DFT results

Within RPBE on rescaled r²SCAN geometries, a freestanding (10-10) thin film (t = 0.43 nm) of Cu2Al3 (P-3m1) (4 atomic layers, both faces Al-terminated, 300 K, current along [1-210]) (remark: not checked against measurements) is found to have a ballistic conductance normalised to width of 6.66 G₀/nm, a Sharvin conductance per unit area of 1.19 ×10¹⁵ S/m², a conductance per unit cross section relative to bulk in the ballistic limit of 1.96 and a conductivity relative to bulk at the same constant relaxation time of 2.16.

Within r²SCAN, a freestanding (110) thin film (t = 0.63 nm) of PtAl2 (Fm-3m) (3 atomic layers, 300 K, current along [1-10]) (remark: not checked against measurements) is found to have a ballistic Landauer conductance per unit width at μ − E_F = -0.2 eV of 5.31 G₀/nm, a ballistic Landauer conductance per unit width at μ − E_F = -0.1 eV of 6.19 G₀/nm, a ballistic Landauer conductance per unit width at μ − E_F = +0.1 eV of 5.24 G₀/nm and a ballistic Landauer conductance per unit width at μ − E_F = +0.2 eV of 4.95 G₀/nm.

A free-standing 2.99 nm thick (0001) film of Ru (P63/mmc) (14 atomic layers, with 7.9 F atoms/nm² adsorbed in an ordered layer on the top face, 300 K, current along [1-100]) was studied in r²SCAN (remark: not checked against measurements), where its ballistic conductance normalised to width equals 53.6 G₀/nm, its Sharvin conductance per unit area equals 1.39 ×10¹⁵ S/m², its conductance per unit cross section relative to bulk in the ballistic limit equals 0.990, its conductivity relative to bulk at the same constant relaxation time equals 0.816 and its ballistic conductance relative to the clean film along the same crystal direction equals 0.945.

A freestanding (111) thin film (t = 0.76 nm) of CoSi (P2_13) (12 atomic layers, unlike faces with the top one Co-terminated and cut 0.71 Å above the next Si layer, with 3 Cl atoms/nm² adsorbed in an ordered layer on the top face, 300 K, current along [1-21]) was studied in r²SCAN (remark: not checked against measurements; magnetic here, unlike the bulk, perhaps spuriously; functionals differ widely on its moments), where its ballistic conductance normalised to width equals 1.45 G₀/nm, its Sharvin conductance per unit area equals 0.148 ×10¹⁵ S/m², its conductance per unit cross section relative to bulk in the ballistic limit equals 2.22, its conductivity relative to bulk at the same constant relaxation time equals 3.02, its majority-spin fraction of the ballistic conductance equals 98 % and its ballistic conductance relative to the clean film along the same crystal direction equals 0.816.

A freestanding (010) thin film (t = 0.31 nm) of RhSi (Pnma) (2 atomic layers, 300 K, current along [100]) was studied in RPBE on rescaled r²SCAN geometries (remark: not checked against measurements; very sensitive to the Fermi level), where its ballistic conductance normalised to width equals 1.38 G₀/nm, its Sharvin conductance per unit area equals 0.342 ×10¹⁵ S/m², its conductance per unit cross section relative to bulk in the ballistic limit equals 2.96 and its conductivity relative to bulk at the same constant relaxation time equals 5.95.

A freestanding (100) thin film (t = 1.03 nm) of Ta2Si (I4/mcm) (10 atomic layers, both faces Si-terminated, 300 K, current along [010]) was studied in PBEsol + non-self-consistent spin-orbit coupling on rescaled r²SCAN geometries (remark: not checked against measurements), where its ballistic conductance normalised to width equals 3.34 G₀/nm, its Sharvin conductance per unit area equals 0.253 ×10¹⁵ S/m², its conductance per unit cross section relative to bulk in the ballistic limit equals 0.983 and its conductivity relative to bulk at the same constant relaxation time equals 0.776.

Within PBEsol + non-self-consistent spin-orbit coupling on rescaled r²SCAN geometries, a free-standing 1.16 nm thick (111) film of TaC (Fm-3m) (9 atomic layers, both faces Ta-terminated, 300 K, current along [10-1]) (remark: not checked against measurements) is found to have a ballistic conductance normalised to width of 5.92 G₀/nm, a Sharvin conductance per unit area of 0.397 ×10¹⁵ S/m², a conductance per unit cross section relative to bulk in the ballistic limit of 0.368 and a conductivity relative to bulk at the same constant relaxation time of 0.143.

A free-standing 2.93 nm thick (100) film of HfN (Fm-3m) (13 atomic layers, 300 K, current along [011]) was studied in r²SCAN (remark: not checked against measurements), where its ballistic Landauer conductance per unit width at μ − E_F = -0.2 eV equals 35.5 G₀/nm, its ballistic Landauer conductance per unit width at μ − E_F = -0.1 eV equals 37.4 G₀/nm, its ballistic Landauer conductance per unit width at μ − E_F = +0.1 eV equals 38.5 G₀/nm and its ballistic Landauer conductance per unit width at μ − E_F = +0.2 eV equals 39.6 G₀/nm.

Within PBEsol + non-self-consistent spin-orbit coupling on rescaled r²SCAN geometries, a freestanding (10-10) thin film (t = 0.48 nm) of Re (P6_3/mmc) (4 atomic layers, both faces Re-terminated and cut 0.80 Å above the next layer, 300 K, current along [0001]) (remark: not checked against measurements) is found to have a ballistic conductance normalised to width of 4.98 G₀/nm, a Sharvin conductance per unit area of 0.810 ×10¹⁵ S/m², a conductance per unit cross section relative to bulk in the ballistic limit of 0.814 and a conductivity relative to bulk at the same constant relaxation time of 0.633.

Within PBEsol on rescaled r²SCAN geometries, a freestanding (010) thin film (t = 0.8 nm) of Ru2Si (Pnma) (4 atomic layers, 300 K, current along [100]) (remark: not checked against measurements) is found to have a ballistic conductance normalised to width of 3.41 G₀/nm, a Sharvin conductance per unit area of 0.331 ×10¹⁵ S/m², a conductance per unit cross section relative to bulk in the ballistic limit of 0.642 and a conductivity relative to bulk at the same constant relaxation time of 0.451.

A free-standing 0.87 nm thick (111) film of TiSi2 (Fddd) (with a the shortest axis and c the longest, 14 atomic layers, both faces Si-terminated and cut 0.28 Å above the next Si layer, with 4.4 H atoms/nm² adsorbed in an ordered layer on the top face, 300 K, current along [10-1]) was studied in RPBE on rescaled r²SCAN geometries (remark: not checked against measurements), where its ballistic conductance normalised to width equals 3.86 G₀/nm, its Sharvin conductance per unit area equals 0.341 ×10¹⁵ S/m², its conductance per unit cross section relative to bulk in the ballistic limit equals 0.592 and its conductivity relative to bulk at the same constant relaxation time equals 0.362.

A freestanding (101) thin film (t = 0.45 nm) of Al3Hf (I4/mmm) (D022 structure, 5 atomic layers, both faces Al-terminated and cut 0.90 Å above the next Al layer, 300 K, current along [010]) was studied in PBEsol + non-self-consistent spin-orbit coupling on rescaled r²SCAN geometries (remark: not checked against measurements), where its ballistic conductance normalised to width equals 4.66 G₀/nm, its Sharvin conductance per unit area equals 0.806 ×10¹⁵ S/m², its conductance per unit cross section relative to bulk in the ballistic limit equals 1.57 and its conductivity relative to bulk at the same constant relaxation time equals 1.42.